Simulation summary

1. reduced-density amorphous InGaZnO4 (ρ = 4.75 g cm⁻³), O atom (neighbours Ga at 1.81 Å (which has 4 O), Zn at 1.92 Å (4 O), In at 2.12 Å (5 O); 3.58 Å from the defect) at an O vacancy holding one H (charge -1; as H on metal; the missing O was bonded to 2 In and 1 Ga; nearest metals Ga at 1.8 Å, In at 2.2 Å, Zn at 2.7 Å, Ga at 3.0 Å and In at 3.2 Å): LAK on r2SCAN geometries (remark: such values missed their lab check; a learned potential made the glass; it may ionize in a larger cell; metals trap two of the electrons, and in HSE06 such forms are almost never as stable as charge +1) ¹⁷O quadrupolar coupling constant C_Q 4.20 MHz, asymmetry ηQ of the quadrupole coupling tensor 0.46